Ti2Ni2GeSi (Pmn21), (100) surface, 3.7 Å film by SevenNet-l3i5 (machine-learned potential) → surface energy 1.70 J/m²